Calculated properties

* Mo(110) slab with a p(2×1) array of O adatoms in threefold-coordinated hollows (½ monolayer), surface Mo atom (bonded to O and 10 Mo, and to C of the adsorbate; 1.1 Å below the adsorbate-free surface's top heavy atom) beside intact adsorbed tricarbonyl(1,3-cyclohexadiene)ruthenium, coverage 0.89 per nm²: PBEsol ΔSCF on r²SCAN+rVV10 geometries (remark: its lab check passed, but had no case like this; a bond of the surface opens) Mo 3d5/2 core-level binding energy relative to EF (calibrated against one experimental peak) 227.88 eV, Mo 3d5/2 core-level shift with respect to the substrate line -0.01 eV